C12H10CuN4O11 (space group P-1, no. 2) / r2SCAN+rVV10 / other spins edge below the valence band top: 0.00 eV / other spins edge above the conduction band bottom: 0.28 eV
Br6KMgV (space group C2/c, no. 15) / r2SCAN+U+rVV10 shifted to the HSE06 gap / refractive index at long wavelengths: 1.82 / electronic permittivity: 3.33 / refractive index at 589 nm: 1.89 / birefringence at long wavelengths: 0.032 / birefringence at 589 nm: 0.050 / onset of direct absorption at 1 per μm: 2.71 eV